Computed values

Crystal  Space group  Theory  Remark  N(E) within ~0.2 eV of E$_{F}$ [states/eV per atom]  Spin polarisation of the electronic states near the Fermi level [%]  Highest spin moment of any atom [Bohr magnetons]  MAE per atom (> 0 for easy axis) [meV per atom]  Magneto-crystalline anisotropy energy (MAE) per volume (positive values favour an easy axis) [MJ/m³]  Orbital magnetic moment of the most magnetic element [Bohr magnetons]  measured
B2 MnPd  Pm-3m  PBEsol  not the ground state  0.587  -55.67  3.871  0.000  0.000  0.006  MnPd (CuAuI type, P4/mmm): ordered moment = 4.4 μB (for Mn, 298 K, neutron diffraction)